Simulation summary

ordered Cd0.6Zn0.4S0.6Te0.4 [Cm, no. 8], point defect Hg_{Cd} (site 2 of 3), 1 out of 9 | evGW0@r2SCAN | computed largest gap near EF 1.388 eV | computed E_gap (HOMO-LUMO) 1.388 eV
zinc-blende BeSe [F-43m, no. 216] | HSE06 | computed largest gap near EF 3.494 eV | computed E_gap (HOMO-LUMO) 3.494 eV [measured: band gap 4.0 eV]
In4Al3P4As3 [Cm, no. 8], point defect Sb_{P} (site 3 of 4), 1 out of 12 | PBEsol | computed largest gap near EF 0.728 eV | computed E_gap (HOMO-LUMO) 0.728 eV
MgCdZn2Se4 [P3m1], neutral Mg-on-Cd antisite, 32-atom cell | PBEsol | computed largest gap near EF 1.194 eV | computed E_gap (HOMO-LUMO) 1.194 eV